bismuth selenide (Bi₂Se₃), Cl replacing Se (6-fold site) in a sheet, 8.33% Cl-doped, at an in-plane biaxial strain of +1% by HSE06 => calculated widest gap in the density of states around EF 1.036 eV, calculated HOMO-LUMO energy gap ΔEHL 0.000 eV
ordered In₀.₂₅Ga₀.₇₅As (Cm), (010) facet, film 8.2 angstroms in thickness by GGA-PBEsol => average nearest-neighbor distance 2.463 Å, geometric slab thickness excluding atomic radii 6.841 Å, minimum nearest-neighbour distance 2.420 Å
gallium aluminum antimonide (GaAl₂Sb₃) (Imm2), (010) facet, film 13.1 angstroms in thickness by GGA-PBEsol => electron affinity χ 4.20 eV
rock-salt TaC (Fm3̄m), (110) facet, film 14.3 angstroms in thickness by MACE-MPA-0 (machine-learned potential) => E_surf 2.64 J m⁻² [experiment: TaC (phase not stated): mean surface energy = 1.29 J/m² (1373 K)]